DFT results

r2SCAN+rVV10 gives the ligand transfer F* + GeCl4 → Cl* + GeFCl3, which hands Cl to a top Mg atom (originally bonded to 5 F) on (110) MgF2 surface (simulation cell with a 1.58 nm² cross-section parallel to the surface) (remark: the ligand ends on another atom) a Cl-Mg distance in the product between the atoms that were meant to bond of 3.77 Å.

HSE06-D3(BJ)//r2SCAN+rVV10 predicts that the etch step H(g) → H (on its neighbour O), with none of the surface's bonds parted, though O-Si is stretched to 2.3 Å (the first reaction of H• near the Si-O back bond of (*O)2(*S)SiF; S in place of one of the site's O neighbours) on α-cristobalite SiO2(101) with 4.9 single silanols per nm² (1.63 nm² cell) (remark: this method missed its lab check on barriers; another bond may react more easily; semilocal DFT tends to lower or remove radicals' barriers) has an activation barrier (from the adsorbed state) of 1.63 eV, a transition-state energy (relative to the separated reactants) of 1.60 eV, a reverse barrier of 0.78 eV and an overall barrier (largest rise from any state to a later one) of 1.63 eV.

LC-ωPBE-D3(BJ)/SMD//B3LYP-D4 predicts that the cleavage of the Si–O bond of Si(OH)3-OH by H3PO4 in the presence of H3O⁺ in water (1 M pre-complexed etchant, +3 explicit H2O, associative route, alternative to the lowest route found) (remark: this method missed its lab check) has a Gibbs energy barrier at 25 °C (largest rise from the reactants or any minimum reached first) of 67.1 kJ/mol.

LAK ΔSCF on r2SCAN geometries gives a Ga atom (neighbours O at 1.82, 1.85 and 1.87 Å; H at 1.57 Å; nearest metal In at 3.24 Å; 1.57 Å from the defect) at interstitial H (charge -1; as H on metal; nearest metals Ga at 1.6 Å, In at 2.4 Å, In at 3.1 Å, In at 3.3 Å and Ga at 3.6 Å) in a-InGaO (In:Ga = 3:1) (remark: not checked against measurements; a learned potential made the glass; usually not the lowest form at this charge; includes a lasting rearrangement of the glass; without the cell's charged background, about 0.2 eV higher per unit of positive charge) a core-level Ga 2p binding-energy shift (relative to its element's mean in the defect-free film) of 0.04 eV.

r2SCAN gives rutile GeO2 (P42/mnm) with H on 1.04% of the O sites (7.5×10²⁰ cm⁻³) (periodic array of neutral dopants, at the undoped r2SCAN lattice, no spin-orbit coupling) (remark: not checked against measurements) a Fermi level above the conduction band edge (undoped host with as many electrons in jellium) of 0.897 eV.

HISS predicts that a rhodium-on-gallium substitution (Rh_Ga) in β-Ga2O3 (Ga site, CN = 6 (O), d_avg = 2.00 Å, M = 1 μB (q = +1), 0 μB (q = 0)) (remark: the host also self-traps holes; such values missed their lab check) has a vertical emission energy if radiative (hole capture at charge 0) of 1.03 eV and a vertical photoionization energy (hole release from charge +1) of 2.70 eV.

ωB97X-D3(BJ) gives the transition state of the gas-phase ligand exchange Al(CH3)2Cl + SiF4 → Al(CH3)ClF + SiF3CH3 (singlet path) a magnitude of the imaginary frequency of 119 cm-1, a Al-Si distance (additional bond between the two reactants) of 2.78 Å, a Al-Si Mayer bond order (additional bond between the two reactants) of 0.13 and a total Hirshfeld charge on the first reactant's atoms of 0.06 e.

PBEsol on r2SCAN geometries predicts that Sb migration by the vacancy mechanism in AuAl2 (space group Fm-3m) (on Al's site, paired with a vacancy of Al) (remark: the same calculation in r2SCAN missed its lab check) has an activation energy of diffusion at a fixed vacancy concentration of 0.54 eV.

r2SCAN predicts that a Zn atom (bonded to 4 O; 3.66 Å from the defect) at an O vacancy holding two H (charge +2; as one H on metal and a hydroxyl; the missing O was bonded to 2 Ga and 1 Zn; nearest metals Ga at 1.5 Å, Zn at 2.4 Å, Ga at 2.5 Å, Zn at 3.1 Å and Zn at 3.3 Å) in a-GaZnO (Ga:Zn = 1:1) (remark: not checked against measurements; a learned potential made the glass; without the cell's charged background, about 0.2 eV higher per unit of positive charge; with the core hole its sign may differ) has an initial-state Zn 1s binding-energy shift (relative to its element's mean in the defect-free film) of 0.76 eV and an initial-state Zn 1s binding-energy shift (relative to the same atom without the defect) of 0.37 eV.

HSE06-D3(BJ)//r2SCAN+rVV10 predicts that the reaction LaH* + 2 Cl* → La vacancy + LaHCl2(g) at a top La atom (originally bonded to 8 Cl) on LaCl3(10-10) (1.96 nm² cell) (remark: not checked against measurements) has a desorption energy of the etch product of 5.21 eV.

r2SCAN molecular dynamics gives one impact of a neutral 25 eV Kr atom on Cl-terminated Si0.5Ge0.5(100)-(2×1) (one Cl per dimer atom) (polar angle 0°, aim 0.1 Å from highest Si, trajectory clearing Cl at 1.9 Å above the top by 0.64 Å and Si at the top by 0.10 Å, T_slab = 0 K, depth origin at the host's highest atom, positive downward) (remark: one trajectory, not a mean) a distance from the projectile to its nearest atom (at 1.3 fs) of 3.81 Å, a distance from the projectile to its nearest atom (at 9.8 fs) of 3.17 Å, a distance from the projectile to its nearest atom (at 18.5 fs) of 2.55 Å, a distance from the projectile to its nearest atom (at 27.5 fs) of 2.03 Å, a distance from the projectile to its nearest atom (at 33.7 fs) of 1.90 Å and a distance from the projectile to its nearest atom (at 40.4 fs) of 2.06 Å.

r2SCAN+rVV10//rev-vdW-DF2 gives the reaction HCHO* → HCO* + H* on Ru(0001) precovered with 1.9 (MeCp) per nm² (1.59 nm² cell) (remark: the same calculation in rev-vdW-DF2 missed its lab check on clean surfaces' barriers; any barrier to entering the layer is left out) an energy of the transition state relative to the gas-phase reactant of -1.52 eV.